orthorhombic CrMnCdS4 in Imma, no. 74; r²SCAN; volume: 19.8 Å³ per atom
PbS3O10 in Pbcn; r2SCAN shifted to the HSE06 gap; onset of direct absorption at 1 per μm: 6.78 eV; calculated onset above band gap: 0.06 eV; onset of direct absorption at 10 per μm: 7.02 eV; direct absorption at 589 nm: 0.00 per μm; efficiency of an ideal solar cell 0.5 μm thick by direct absorption: 0.0 %
tetragonal Al3NiCo2 in P4/mmm, no. 123; r²SCAN; permittivity at 633 nm (ε1): 0.89; permittivity at 633 nm (ε2): 14
Y3Ag2Au in P-3m1; r²SCAN; permittivity at 633 nm (ε1): -3.9; permittivity at 633 nm (ε2): 6.0
monoclinic Ta4Ti2C3As3 in C2/c, no. 15; r²SCAN; field gradient Vzz (Ti): -0.34 ×10²¹ V/m²; field gradient's asymmetry (Ti): 0.47; quadrupole coupling size (Ti): 2.03 MHz; highest NQR line (Ti): 0.426 MHz
monoclinic Al2CsP5O16 in Pc, no. 7; r²SCAN; nearest neighbours (P–O): 1.47 Å; nearest neighbours (Al–O): 1.83 Å; nearest neighbours (Cs–O): 3.08 Å
Rb2AgBiCl6 in I4/m; r2SCAN+rVV10; nearest neighbours (Ag–Cl): 2.65 Å; nearest neighbours (Bi–Cl): 2.70 Å; nearest neighbours (Rb–Cl): 3.34 Å
WC-type tantalum nitride; r²SCAN; field gradient Vzz (Ta): 4.26 ×10²¹ V/m²; field gradient's asymmetry (Ta): 0.00; quadrupole coupling size (Ta): 326 MHz; highest NQR line (Ta): 69.9 MHz; field gradient Vzz (N): 0.10 ×10²¹ V/m²; field gradient's asymmetry (N): 0.00
tetragonal Sn4ZnAg3La2 in P-4m2, no. 115; r²SCAN; colour CIELAB (L*): 79; colour CIELAB (a*): 1; colour CIELAB (b*): -1; colour CIELAB (C*): 1
monoclinic NdPr2Cs3Se6 in C2/m, no. 12; r2SCAN+rVV10; energy of formation: -2.02 eV per atom
tetragonal EuH2SiO4 in I-42d, no. 122; r²SCAN; quadrupole coupling size (O): 3.20 MHz; highest NQR line (O): 0.853 MHz
TlAg2AsS4 in I222; r2SCAN shifted to the HSE06 gap; refractive index at 589 nm (along a): 2.84; refractive index at 589 nm (along b): 2.84; refractive index at 589 nm (along c): 2.69